Computed values

1. MgGeO2 [P4/nmm, #129]: DFT-PBE (remark: doubtful) harmonic average of the effective mass of holes over crystal directions 2.987 m_e
2. Mg2TiGeO6 [R3, #146], at a pressure of 10 GPa: DFT-r2SCAN harmonic average of the effective mass of holes over crystal directions 1.559 m_e
3. SnSiO4 [Cc, #9], uniaxial [100] strain of -0.5%: DFT-PBE (remark: doubtful) harmonic average of the effective mass of holes over crystal directions 5.657 m_e
4. CdSiO3 [R32, #155], in the ZnSiO3 lattice: DFT-PBE harmonic average of the effective mass of holes over crystal directions 1.173 m_e